{"compound": "BeCo2O4", "space_group": "Fd-3m, #227", "method": "r2SCAN meta-GGA", "density [g/cm³]": 5.62, "cohesive energy [eV/atom]": 5.30}
{"compound": "Ta2CH", "space_group": "P3m1, #156", "method": "r2SCAN meta-GGA", "density [g/cm³]": 14.29, "energy above competing phases [meV/atom]": -8, "cohesive energy [eV/atom]": 7.00, "states at Fermi level [per eV per atom]": 0.25}
{"compound": "TlInGa2N4", "space_group": "I-42m, #121", "method": "r2SCAN meta-GGA", "density [g/cm³]": 7.75, "energy above competing phases [meV/atom]": 290, "cohesive energy [eV/atom]": 3.71}
{"compound": "Zr3NbMoMnGe3", "space_group": "Pmn21", "method": "r2SCAN meta-GGA", "density [g/cm³]": 7.58, "energy above competing phases [meV/atom]": 46, "cohesive energy [eV/atom]": 5.56, "states at Fermi level [per eV per atom]": 0.44}
{"compound": "Sr3Nb4O12", "space_group": "Cmmm, #65", "method": "r2SCAN meta-GGA", "density [g/cm³]": 5.37, "energy above competing phases [meV/atom]": -2, "cohesive energy [eV/atom]": 6.56, "states at Fermi level [per eV per atom]": 0.21}
{"compound": "CuSc15O16(SeO3)8", "space_group": "P1, #1", "method": "r2SCAN meta-GGA", "density [g/cm³]": 3.91, "cohesive energy [eV/atom]": 5.71}
{"compound": "K2AgSb", "space_group": "Cmcm, #63", "method": "r2SCAN+rVV10", "density [g/cm³]": 3.83, "energy above competing phases [meV/atom]": -25, "cohesive energy [eV/atom]": 2.43}
{"compound": "GdAg15Al7[BO3(OH)](BO4)7", "space_group": "P1, #1", "method": "HSEsol", "density [g/cm³]": 6.25, "energy above competing phases [meV/atom]": 99}
{"compound": "HfZr2Ge3Sb2Te", "space_group": "P4/nmm, #129", "method": "r2SCAN+rVV10", "density [g/cm³]": 8.34, "energy above competing phases [meV/atom]": 7, "cohesive energy [eV/atom]": 5.04, "states at Fermi level [per eV per atom]": 0.23}
{"compound": "Li2MgF4", "space_group": "Fd-3m, #227", "method": "r2SCAN+rVV10", "density [g/cm³]": 2.74, "cohesive energy [eV/atom]": 4.63}
{"compound": "TiRuB3", "space_group": "R-3m, #166", "method": "r2SCAN meta-GGA", "density [g/cm³]": 6.59, "energy above competing phases [meV/atom]": 162, "cohesive energy [eV/atom]": 6.56, "states at Fermi level [per eV per atom]": 0.35}
{"compound": "AuSn2Se4", "space_group": "R-3m, #166", "method": "r2SCAN+rVV10", "density [g/cm³]": 6.59, "energy above competing phases [meV/atom]": 115, "cohesive energy [eV/atom]": 3.34, "states at Fermi level [per eV per atom]": 0.37}
{"compound": "W3SeF16", "space_group": "P1", "method": "r2SCAN+rVV10", "density [g/cm³]": 5.12, "energy above competing phases [meV/atom]": 30, "cohesive energy [eV/atom]": 4.79}
{"compound": "Co3NiPt5", "space_group": "I4mm, #107", "method": "r2SCAN meta-GGA", "density [g/cm³]": 16.54, "energy above competing phases [meV/atom]": 5, "cohesive energy [eV/atom]": 5.39, "states at Fermi level [per eV per atom]": 0.85}
{"compound": "TaMo2O8", "space_group": "Cm, #8", "method": "r2SCAN+U+rVV10", "density [g/cm³]": 5.30, "energy above competing phases [meV/atom]": 63}
{"compound": "Ta2Bi2N", "space_group": "P-3m1, #164", "method": "r2SCAN meta-GGA", "density [g/cm³]": 12.56, "energy above competing phases [meV/atom]": 312, "cohesive energy [eV/atom]": 5.36, "states at Fermi level [per eV per atom]": 0.35}